Simulation summary

[r²SCAN+rVV10//rev-vdW-DF2] reaction Ir(cod)(Cp)* → Ir(cyclo[CCHCHCHCH])(cod)* + H* on Ir(211) precovered with 7.7 NH per nm², 1.82 nm² cell, cod: 1,5-cyclooctadiene (remark: the same calculation in rev-vdW-DF2 missed its lab check on clean surfaces' barriers; an adsorbate's ring lies on the surface, and has nearly left its metal): activation energy from the adsorbed reactant = 1.15 eV